optB88-vdW gives MoP in P-6m2 a formation energy of -0.6 eV per atom.
PBE+D3(BJ) gives Mo$_4$SSe$_7$ in Pm (-1.2% [100] uniaxial strain) a calculated smallest direct gap of 1.018 eV.